Simulation summary

Task: estimate the PBEsol+DMFT result for TiSi [Cmmm].
Answer: largest screened d-shell local moment in the paramagnetic phase 0.115 μB, maximum instantaneous local moment of a d shell 1.616 μB and mass enhancement m*/m 1.133

Q: What does PBEsol give for Pb₂AlNbO₆ [Fm-3m, cubic] (remark: without LO-TO splitting)?
A: The highest-frequency Γ mode without LO–TO splitting is 806 cm^-1.